Computed values

At the HISS level, molybdenum mononitride (MoN) [P63/mmc, No. 194] (remark: without LO-TO splitting) shows a highest Γ-point phonon frequency of 658 cm⁻¹.

According to r2SCAN, B5Bi2As2Sb [R3m] (+1% biaxial strain in the (0001) plane) (remark: without LO-TO splitting) has a highest Γ-point phonon frequency of 660 cm⁻¹.

According to PBEsol, ordered Mg0.5Zn0.5S [P3m1, No. 156] (+1% axial strain in the [1-100] direction) (remark: without LO-TO splitting) has a highest Γ-point phonon frequency of 363 cm⁻¹.

At the r2SCAN level, Al1 Ru2 Si2 [P-3m1, No. 164] (remark: without LO-TO splitting) shows a highest Γ-point phonon frequency of 386 cm⁻¹.

At the HSE06 level, Co3 Zn1 [P-6m2, No. 187] (remark: without LO-TO splitting) shows a highest Γ-point phonon frequency of 273 cm⁻¹.

According to PET-OMat-S (machine-learned potential), Au2 Co1 Cu1 Sn2 [Immm, No. 71] (+0.75% axial strain in the [100] direction) (remark: not the ground state; without LO-TO splitting) has a highest Γ-point phonon frequency of 183 cm⁻¹.

According to Stillinger-Weber (force field), Cd6 Hg1 Se3 Te4 [R3m, No. 160] (remark: without LO-TO splitting) has a highest Γ-point phonon frequency of 243 cm⁻¹.

At the HSE06 level, Cu2 Mo1 [P6/mmm, No. 191] (remark: without LO-TO splitting) shows a highest Γ-point phonon frequency of 255 cm⁻¹.

According to r2SCAN, Nb1 O4 Ti1 [I-4m2, No. 119] (remark: without LO-TO splitting) has a highest Γ-point phonon frequency of 623 cm⁻¹.

At the r2SCAN level, As1 Be1 Cs1 [P-6m2, No. 187] (remark: without LO-TO splitting) shows a highest Γ-point phonon frequency of 512 cm⁻¹.

At the r2SCAN+D3(BJ) level, Bi1 Br6 Rh1 [C2, No. 5] (remark: without LO-TO splitting) shows a highest Γ-point phonon frequency of 242 cm⁻¹.

At the r2SCAN+D3(BJ) level, Cl2 Hf1 Se2 [P-1, No. 2] (remark: without LO-TO splitting) shows a highest Γ-point phonon frequency of 320 cm⁻¹.